Al3As3Si3Se2S in P31m was studied in rev-vdW-DF2, where its formation energy per atom equals -0.46 eV per atom.
Pd2PtAl in P4/mmm was studied in SG4, where its atomic volume equals 14.2 Å³/atom.
Within GFN1-xTB (tight binding), CuAgHgI4 in I-4 is found to have a hole effective mass (harmonic mean over directions) of 1.413 m_0, a Hill shear modulus of 8.50 GPa, a Hill Young's modulus EH of 21.16 GPa, a frequency of the highest optical mode at Γ in the computed cell of 180.2 cm⁻¹, an alloy formation enthalpy from the I-42m parent compounds Ag2HgI4 and Cu2HgI4 of -4.167 meV/atom and a Poisson's ratio (Voigt–Reuss–Hill average) of 0.244.
Within PET-MAD-S 1.6 (machine-learned potential), ZrAl2Si2 in P-3m1 is found to have a lowest Γ-point phonon frequency excluding acoustic modes (imaginary reported as negative) of 157.3 cm⁻¹.
Within GGA-PBEsol, SrGaP in P4/nmm is found to have an atomic volume of 26.0 Å³/atom.
MgCdGe2As4 in I-4 (under uniaxial strain of +2% in the [100] direction, other dimensions fixed) was studied in mBJ, where its theoretical band-gap energy equals 0.97 eV.
Sr2IrRuFe2Ge4 in C222 was studied in r²SCAN (remark: doubtful), where its atomic volume equals 18.8 Å³/atom.
AlIn3AsBi3 in Pmm2 was studied in HSE, where its formation energy per atom equals -0.12 eV per atom.
V4WRu in Cmmm (biaxially strained by -1% in the (001) plane) was studied in GGA-PBEsol, where its theoretical band-gap energy equals 0.00 eV.
VS2 in P63mc was studied in r2SCAN+D3(BJ), where its total magnetic moment per atom equals 0.33 μ_B/atom.
Li2CdPbO4 in I-42m was studied in r2SCANh, where its theoretical lowest direct band-gap energy E_dir equals 1.986 eV.
Within r²SCAN, Pt5In in P-62m (+0.8% biaxial strain in the (0001) plane) (remark: without LO-TO splitting) is found to have a highest Γ-point phonon frequency of 177 cm⁻¹.
Na2LiRhH6 in P-3m1 (biaxially strained by -0.8% in the (0001) plane) was studied in r²SCAN (remark: without LO-TO splitting), where its highest Γ-point phonon frequency equals 1922 cm⁻¹.
Mg2PbSnS4 in Pmm2 was studied in HSE, where its atomic volume equals 21.9 Å³/atom.
Zn5S2SeTe2 in Cm (biaxially strained by +2% in the (001) plane, cell otherwise fixed) was studied in GGA-PBEsol (remark: without LO-TO splitting), where its highest Γ-point phonon frequency equals 293 cm⁻¹.
Within r2SCAN+D4, RbKNa2SeS in Imm2 is found to have a theoretical band-gap energy of 2.78 eV.